Computed values

Task: estimate the rev-vdW-DF2 result for dimethylaminotrimethylsilane adsorbed on the bare (100) surface of TaC (intact molecule, surface coverage 0.78 nm^-2).
Answer: closest bonding distance of adsorbate N to surface Ta 2.59 angstrom